| compound | symmetry | system | functional | result |
|---|---|---|---|---|
| Eu1 Ge2 Mg2 | I4/mmm, No. 139 | - | PET-OMat-S (machine-learned potential) | volume 22.9 Å3/atom |
| C4 Ge2 Si3 Sn3 | P3m1, No. 156 | at 1 GPa | DFT-PBEsol | average DOS within approximately ±0.4 eV of the Fermi level 0.138 states/eV per atom |
| Pb7 Si1 Sn2 | Cm, No. 8 | - | DFT-r2SCAN | lattice parameter a 24.75 Å; b lattice parameter 4.738 Å; lattice constant c 6.740 Å; crystal density 7.491 g cm⁻³; mean nearest-neighbor separation 2.852 Å; β angle of the conventional unit cell 105.7 ° |
| Au6 Hf1 Pd1 | C2, No. 5 | - | DFT-r2SCAN | volume 17.4 Å3/atom |